## Pm2Au5 (space group No. 72)
r²SCAN results
bandwidth of hyperbolic dispersion: 0.00 eV
chroma in the L*a*b* color space: 9
CIE L*: 78
a* value: 2
CIELAB b*: 9
lowest plasma energy E_p over electric-field directions: 3.13 eV

## CaFe3Ti4O12 (space group No. 204), double counting: fixed, bands: pbesol, kelvin: 600, wavelength: 633
PBEsol+DMFT at 600 K with no U on the anions and a fixed double counting results
PM-phase bandgap E_g in the DMFT calculation of optical spectra: 1.5 eV
reflectivity at 633 nm (DMFT): 26 %
DMFT absorption coefficient at 633 nm: 8.0 per μm
photon energy at which an insulator's DMFT absorption coefficient reaches 5 μm⁻¹: 1.8 eV
solar-weighted absorptance of the 200-nm-thick insulator film from dynamical mean-field theory: 47 %

## Ag2SiTe2Se (space group No. 36)
a model fitted to full electron-phonon transport (PBEsol, on bands fitted to HSE06's, with spin-orbit coupling) results
maximum p-type power factor: 10 μW/(cm K²)

## Ba3Ca3Sb2N2 (space group No. 194), (10-10) facet
r²SCAN+rVV10 results
remark: may be polar
E_surf: 0.81 J m-2